Simulation summary

interstitial hydrogen near the 4H-SiC(0001)/Al2O3 interface (0.4 Å into the amorphous Al2O3 from interface 2, the C face, (000-1), of 4H-SiC against Al2O3, bonded to 1 C at charge +1, bonded to 1 C at charge -1, Fermi level at the VBM of 4H-SiC, against H2 molecules) was studied in HSE06 (remark: one site in one model; the H stays a proton, with its electrons on the stack's own atoms; not checked against measurements), where its formation energy of the 0 charge state equals 1.03 eV.

V_O in a-In-Sn-O (In:Sn = 1:1) (mean over sites, Fermi level at the conduction band minimum, against ½O2) was studied in DD-PBE0 (remark: a learned potential made the glass; not checked against measurements), where its energy required to form the defect in charge state +2 equals 2.79 eV.